{"formula": "C10H6Br2AuI4N2", "sg": "No. 2", "xc": "DFT (LDA)", "remark": "doubtful: the average over energy may be far from the value at the Fermi level itself, and can even change the other way", "DOS within ~0.4 eV of E_F [states/eV per atom]": 0.112}
{"formula": "lanthanum yttrium antimonide LaY5Sb6", "sg": "No. 12", "case": "+4.5% shear, axes [100] and [010]", "xc": "DFT-r2SCAN", "DOS within ~0.4 eV of E_F [states/eV per atom]": 0.124, "strain energy E_s [meV per atom]": 7.473, "shearing stress [GPa]": 1.729}
{"formula": "BaSrCdLaTe4", "sg": "Imma", "case": "Imma order with 100% unlike pairs", "xc": "r2SCAN+SOC", "DOS within ~0.4 eV of E_F [states/eV per atom]": 0.575}
{"formula": "yttrium hafnium nitride Y5HfN6", "sg": "No. 12", "case": "P = 10 GPa", "xc": "r2SCAN+D3(BJ)-ATM+SOC", "DOS within ~0.4 eV of E_F [states/eV per atom]": 0.115}
{"formula": "Ta3NbCo8Ga4 intermetallic", "sg": "No. 221", "case": "FM ordering", "xc": "DFT-r2SCAN", "DOS within ~0.4 eV of E_F [states/eV per atom]": 0.231, "spin polarization near the Fermi level [%]": 90.05, "highest spin moment of any atom [μB]": 1.131}
{"formula": "Ba2Au6Tl5In intermetallic", "sg": "No. 6", "xc": "DFT-r2SCAN", "DOS within ~0.4 eV of E_F [states/eV per atom]": 0.379}
{"formula": "RuCo2NiRh2Al6", "sg": "No. 25", "xc": "DFT-r2SCAN", "DOS within ~0.4 eV of E_F [states/eV per atom]": 0.322}
{"formula": "W5VN6", "sg": "P3m1", "xc": "HISS+SOC", "DOS within ~0.4 eV of E_F [states/eV per atom]": 0.498}
{"formula": "neptunium palladium silicide NpPd2Si2", "sg": "No. 139", "xc": "HISS", "DOS within ~0.4 eV of E_F [states/eV per atom]": 0.442, "highest spin moment of any atom [μB]": 3.119}
{"formula": "magnesium iron chloride MgFeCl6", "sg": "No. 148", "case": "spins antiparallel between neighbouring (10-10) planes", "xc": "SOGGA", "DOS within ~0.4 eV of E_F [states/eV per atom]": 0.509, "highest spin moment of any atom [μB]": 1.669}
{"formula": "ordered Ag4Al1.5Ga1.5", "sg": "No. 6", "case": "ordered Pm structure with 67% unlike-atom pairs", "xc": "DFT-HSE06", "DOS within ~0.4 eV of E_F [states/eV per atom]": 0.245}
{"formula": "ordered Ta0.25Nb0.75N", "sg": "No. 8", "xc": "DFT-PBEsol", "DOS within ~0.4 eV of E_F [states/eV per atom]": 0.209, "relative energy vs. Pmm2 ordering [meV per atom]": -0.274}
{"formula": "CrCo12Sn3 intermetallic", "sg": "No. 123", "xc": "DFT-PBEsol", "remark": "doubtful", "DOS within ~0.4 eV of E_F [states/eV per atom]": 1.457, "spin polarization near the Fermi level [%]": -55.98, "highest spin moment of any atom [μB]": 1.186}
{"formula": "Cr2ZrS4", "sg": "C2/m", "case": "spins ferromagnetic", "xc": "DFT-r2SCAN", "DOS within ~0.4 eV of E_F [states/eV per atom]": 0.418, "spin polarization near the Fermi level [%]": 53.64, "highest spin moment of any atom [μB]": 3.382}
{"formula": "Ta2Ir5RuGe4", "sg": "I4/mmm", "xc": "r2SCAN+SOC", "DOS within ~0.4 eV of E_F [states/eV per atom]": 0.418}
{"formula": "GaBiSe2", "sg": "C2/c", "xc": "DFT-r2SCAN", "DOS within ~0.4 eV of E_F [states/eV per atom]": 0.141}
{"formula": "ordered Ge0.875Si0.125C", "sg": "No. 160", "case": "P = 1.5 GPa", "xc": "DFT (LDA)", "DOS within ~0.4 eV of E_F [states/eV per atom]": 0.152}
{"formula": "Cr4Fe2AlGa", "sg": "Pmmn", "case": "-1% biaxial strain in the (010) plane", "xc": "MS-PBEl", "DOS within ~0.4 eV of E_F [states/eV per atom]": 0.702}
{"formula": "titanium cobalt silicide TiCoSi", "sg": "No. 62", "xc": "LAK", "DOS within ~0.4 eV of E_F [states/eV per atom]": 0.684}
{"formula": "Ag3CuBr8", "sg": "R-3m", "case": "at 2 GPa", "xc": "DFT-r2SCAN", "DOS within ~0.4 eV of E_F [states/eV per atom]": 0.807}
{"formula": "Ir3Fe3Pd intermetallic", "sg": "No. 63", "case": "P = 6 GPa", "xc": "DFT-PBEsol", "DOS within ~0.4 eV of E_F [states/eV per atom]": 1.162, "highest spin moment of any atom [μB]": 2.445}
{"formula": "In2Rh intermetallic", "sg": "No. 140", "xc": "AM05", "DOS within ~0.4 eV of E_F [states/eV per atom]": 0.507}
{"formula": "Cr6FeCoB4", "sg": "Amm2", "case": "+1.6% biaxial strain in the (001) plane, other dimensions held", "xc": "N12", "DOS within ~0.4 eV of E_F [states/eV per atom]": 0.850}
{"formula": "ZrNbMo2Cr4C4", "sg": "No. 107", "case": "P = 2.5 GPa", "xc": "r2SCAN+SOC", "DOS within ~0.4 eV of E_F [states/eV per atom]": 0.597}